DFT results

Compound  Case  Method  Remark  Bond length O-Hf [Å]  Bond length O-C (to the adsorbate) [Å]
clean monoclinic HfO₂(001) surface  surface O atom (bonded to 2 Hf, and to C of the adsorbate; 0.2 Å above the adsorbate-free surface's top heavy atom) beside intact adsorbed acetylacetone (enol), coverage = 0.95/nm2  r2SCAN+rVV10  the surface is metastable, as it has a lower form; at best metastable, as a reacted form is lower; a bond of the surface opens  2.14  1.43